compound  case  functional  remark  result
bare Mo(110)  reaction MoOCl4 → MoCl4* + O* at a full inhibitor layer of 3-hexyne (bound by hexyne → C6H9* + ½ H2; 3.3 per nm²), 1.54 nm² cell, gas at 10 Pa  transition-state theory on rev-vdW-DF2//r2SCAN+rVV10  not checked against measurements; from a constrained structure, not a true saddle; the adsorbed precursor is ionized, so this holds only at about one per cell; with estimated vibrations  log10 of the rate constant of the reaction from the adsorbed state in s⁻¹ (400 °C) 9.8; log10 of the forward rate per site in s⁻¹, ignoring the reverse reaction (400 °C) 4.1
clean Ru(0001)  reaction [C5H14NSi]* + Hf(OiPr)4 → OiPr* + [C5H14NSi]Hf(OiPr)3* (Hf(OiPr)4 = tetraisopropoxohafnium) at a full inhibitor layer of (dimethylamino)trimethylsilane (bound by SiMe3(NMe2) → SiC5H14N* + ½ H2; 1.9 per nm²), 1.57 nm² surface unit cell, gas-phase pressure of 10 Pa  transition-state theory on optB88-vdW//r2SCAN+rVV10  not checked against measurements; an unconfirmed saddle; with estimated vibrations  log10 of the rate constant of the reaction from the adsorbed state in s⁻¹ (250 °C) -5.3